First-principles data

| Formula | Space group | Functional | Calculated least direct gap [eV] |
|---|---|---|---|
| RbZnGaAs2 | I-4m2 | hybrid DFT (HSE06) | 0.22 |